Calculated properties

When the (11-20) surface of CaPtAl2 (R3m) (4.3 Å film) is calculated with r²SCAN, the mean NN distance is 2.571 Å, the film thickness (nucleus to nucleus) is 3.155 Å and the shortest interatomic contact is 2.418 Å.
When V_Al⁰ (site 2 of 3) in Zr₂CoAl₈ (P4/mmm, no. 123) (33-atom supercell) is calculated with HSE06, the N(E) within ~0.4 eV of E_F is 0.287 states/eV per atom.
When V_Ni⁰ in YNiAl₄ (P2₁/m, no. 11) (pure-element reservoirs, 24-atom supercell) is calculated with PET-OMat-S (machine-learned potential), the E_f is 2.06 eV.
When ordered Na₀.₇₅Li₀.₂₅S (C222, no. 21) is calculated with DD-r2SCANH, the calculated bandgap is 3.71 eV.
We ran LDA on MgCu₂SiS₂TeSe (Cm, no. 8) (remark: doubtful) and found that its hole conductivity effective mass (directional harmonic mean) is 0.857 m_0.
We ran PBEsol on Pt_Cu in stannite Cu₂ZnGeSe₄ (I4̄2m, no. 121) (1 of 8 replaced) and found that its substitutional energy is 1.13 eV.
We ran MACE-MPA-0 (machine-learned potential) on the (001) surface of PtCu5Zn6 (Immm) (11.5 Å film) and found that its surface energy γ is 1.20 J/m^2.
When CdSn₄Te₅ (I4/m, no. 87) is calculated with SOGGA, the volume is 29.6 Å3/atom.
We ran r²SCAN on the KRhTe₂ (101̄0) surface (P3̄m1, no. 164) (10.6 Å thick) and found that its calculated smallest direct gap is 0.370 eV.
We ran PBEsol on a neutral Nb vacancy (site 2 of 3) in Ta3Nb5 (P4/mmm) (32-atom cell, Nb-rich) and found that its E_f is 3.05 eV.
We ran r²SCAN on Ag_In⁰ in Y₃PtAuAgIn₃ (P3, no. 143) (pure-element reservoirs, 27-atom supercell) and found that its E_f is 0.71 eV.
When the CaNiSi₂ (112̄0) surface (P6₃/mmc, no. 194) (7.7 Å thick) is calculated with r2SCAN+rVV10, the vacuum work function is 4.01 eV.
When the (010) surface of Pd2B (Pnnm) (10.2 Å film) is calculated with optB88-vdW (remark: doubtful: it includes the strain energy of another functional's geometry), the surface energy γ is 1.83 J/m^2.
When Cl_N in V₄N₂PAs (P6̄m2, no. 187) (1 of 8 replaced) is calculated with r²SCAN, the substitutional energy is 2.45 eV.
When BaMn₂Ge₂ (I4/mmm, no. 139) is calculated with SevenNet-0 (machine-learned potential) (remark: doubtful: it relaxed to a cell whose proportions differ from the given one's by over 8%), the volume is 22.1 Å3/atom.
In the lab, bulk NiBi (B8_1, P63/mmc) shows a band gap of 0 eV (a metal, no gap). When the NiBi (100) surface (Cmcm, no. 63) (5.5 Å thick) is calculated with HSE06, the calculated bandgap is 0.00 eV.
We ran PBEsol on Mo₂Si₃C₅ (Imm2, no. 44) and found that its volume is 11.3 Å3/atom.
We ran r²SCAN on Mn_Zn (site 1 of 2) in ordered Mg₀.₄Cd₀.₂Zn₀.₄O (Imm2, no. 44) (1 of 10 replaced) and found that its substitutional energy is -0.49 eV.
We ran HSE06+D3(BJ) on a freestanding sheet of V₃S₂ (I4/mmm, no. 139) (1 monolayer) and found that its calculated bandgap is 0.00 eV.
We ran PBEsol on TiV₃In₂ (Amm2, no. 38) and found that its polycrystalline longitudinal sound velocity is 5.676 km/s, its polycrystalline transverse sound velocity is 3.202 km/s and its Debye temperature derived from elastic moduli is 420.1 K.
When the V₃Ru₂ (110) surface (P4/mmm, no. 123) (8.4 Å thick) is calculated with PBEsol, the N(E) within ~0.2 eV of E_F is 1.094 states/eV per atom.
We ran HSE12 on V_Au⁰ in Y₂AuZn (P4/mmm, no. 123) (32-atom supercell) and found that its N(E) within ~0.4 eV of E_F is 0.455 states/eV per atom.
We ran r²SCAN on a neutral Al vacancy (next to 4 Al, 2 Ir and 8 Sc) in Sc4IrAl3 (Pmmm) (32-atom cell) and found that its average outward displacement of the defect's nearest neighbors is -0.043 Å and its max. displacement of host atoms is 0.138 Å.
We ran vdW-DF-cx on Hg substituting for Ag in AgNCO (P21/m) (1 in 8) (remark: doubtful: it includes the strain energy of another functional's geometry) and found that its substitutional energy is 0.85 eV.